Simulation summary

formula & symmetry & case & method & E_strain [meV atom⁻¹] & uniaxial stress (tension positive) [GPa] \\
\hline
ordered Mg0.25Zn0.75S0.5Se0.5 & #160 & uniaxial [0001] strain of +1% & MACE-MPA-0 (machine-learned potential) & 0.666 & 0.939 \\